Q: What does r2SCAN with spin–orbit coupling give for n-type carriers in NiY6Br10 in P-1 (remark: The undoped crystal's own electrons and holes change the coefficient by 10 μV/K or more up to 10¹⁸ per cm³ at 600 K and up to 10¹⁹ at 900 K, and the second set's often at heavier doping and lower temperature too. Those values hang on the gap, and on giving electrons and holes the same relaxation time. r2SCAN usually makes a gap too narrow. HSE06 gives these bands a gap of 0.86 eV)?
A: The thermopower at room temperature for a doping level of 1e+18 cm⁻³ is -547 μV K⁻¹, the thermopower at room temperature for a doping level of 1e+19 cm⁻³ is -352 μV K⁻¹, the thermopower at room temperature for a doping level of 1e+20 cm⁻³ is -181 μV K⁻¹ and the thermopower at room temperature for a doping level of 1e+21 cm⁻³ is -56 μV K⁻¹.

Q: What does HSE06 with spin–orbit coupling give for electrons in Pb3TiO5 in P21?
A: The thermopower at room temperature for a doping level of 1e+18 cm⁻³ is -604 μV K⁻¹, the thermopower at room temperature for a doping level of 1e+19 cm⁻³ is -408 μV K⁻¹, the thermopower at room temperature for a doping level of 1e+20 cm⁻³ is -220 μV K⁻¹ and the thermopower at room temperature for a doping level of 1e+21 cm⁻³ is -60 μV K⁻¹.

Q: What does r2SCAN with spin–orbit coupling give for holes in Sr2BiAlS5 in Cmc21?
A: The thermopower at room temperature for a doping level of 1e+18 cm⁻³ is 606 μV K⁻¹, the thermopower at room temperature for a doping level of 1e+19 cm⁻³ is 409 μV K⁻¹, the thermopower at room temperature for a doping level of 1e+20 cm⁻³ is 220 μV K⁻¹ and the thermopower at room temperature for a doping level of 1e+21 cm⁻³ is 72 μV K⁻¹.

Q: What does HSE06 with spin–orbit coupling give for p-type carriers in InCd2AgSe4 in I-42m?
A: The thermopower at room temperature for a doping level of 1e+18 cm⁻³ is 466 μV K⁻¹, the thermopower at room temperature for a doping level of 1e+19 cm⁻³ is 280 μV K⁻¹, the thermopower at room temperature for a doping level of 1e+20 cm⁻³ is 133 μV K⁻¹ and the thermopower at room temperature for a doping level of 1e+21 cm⁻³ is 48 μV K⁻¹.

Task: estimate the r2SCAN with spin–orbit coupling result for n-type carriers in PdMgTeO6 in P-31c.
Answer: thermopower at room temperature for a doping level of 1e+18 cm⁻³ -742 μV K⁻¹, thermopower at room temperature for a doping level of 1e+19 cm⁻³ -544 μV K⁻¹, thermopower at room temperature for a doping level of 1e+20 cm⁻³ -347 μV K⁻¹ and thermopower at room temperature for a doping level of 1e+21 cm⁻³ -159 μV K⁻¹

Q: What does r2SCAN with spin–orbit coupling give for electrons in xenotime YPO4 in I41/amd?
A: The thermopower at room temperature for a doping level of 1e+18 cm⁻³ is -685 μV K⁻¹, the thermopower at room temperature for a doping level of 1e+19 cm⁻³ is -487 μV K⁻¹, the thermopower at room temperature for a doping level of 1e+20 cm⁻³ is -292 μV K⁻¹ and the thermopower at room temperature for a doping level of 1e+21 cm⁻³ is -118 μV K⁻¹.

Task: estimate the r2SCAN with spin–orbit coupling result for electrons in LaInS3 in Pnma.
Answer: thermopower at room temperature for a doping level of 1e+18 cm⁻³ -497 μV K⁻¹, thermopower at room temperature for a doping level of 1e+19 cm⁻³ -301 μV K⁻¹, thermopower at room temperature for a doping level of 1e+20 cm⁻³ -130 μV K⁻¹ and thermopower at room temperature for a doping level of 1e+21 cm⁻³ -21 μV K⁻¹

Task: estimate the r2SCAN with spin–orbit coupling result for electrons in AlH3 in R-3c.
Answer: thermopower at room temperature for a doping level of 1e+18 cm⁻³ -358 μV K⁻¹, thermopower at room temperature for a doping level of 1e+19 cm⁻³ -173 μV K⁻¹ and thermopower at room temperature for a doping level of 1e+20 cm⁻³ -50 μV K⁻¹